First-principles data

| formula | symmetry | case | theory | result |
|---|---|---|---|---|
| hexagonal Nb2Mn3Ru | P6_3/mmc, no. 194 | recoil-free γ-ray resonance absorption by ruthenium-99 | r2SCAN | Ru isomer shift relative to Ru metal 0.19 mm/s; quadrupole coupling eQV_zz at the Ru site -0.21 mm/s; principal EFG component Vzz at the Ru site -2.66 ×10²¹ V/m²; EFG asymmetry parameter η at the Ru site 0.25 |
| triclinic C16H18Cl2N2Pd | P-1, no. 2 | - | r2SCAN+rVV10 | volume per atom 10 Å3/atom |
| hexagonal NbPtGa | P6_3/mmc, no. 194 | - | r2SCAN | electronic DOS at the Fermi energy 0.55 per eV per atom |
| orthorhombic Ti3CrIr2 | Cmmm, no. 65 | - | r2SCAN | electronic DOS at the Fermi energy 0.25 per eV per atom |